the reaction Cu(cyclo[CCHCHCHCH])* → Cu* + cyclo[CCHCHCHCH]* on Al-terminated θ-CuAl2(001) | harmonic transition-state theory on rev-vdW-DF2 (remark: this method missed its lab check on barriers; the saddle has no imaginary mode on a rigid slab; the surface itself rearranges) | log10 kf(200 °C) in s⁻¹: 10.6 | log10 kf(300 °C) in s⁻¹: 10.9 | log10 kf(400 °C) in s⁻¹: 11.2
TiBr⁺ formation from gas-phase TiClBr (e⁻ + TiClBr → TiBr⁺ + Cl + 2e⁻) | ωB97M-V//ωB97X-D3(BJ) (remark: not checked against measurements) | reaction threshold energy from thermochemistry at 0 K: 11.91 eV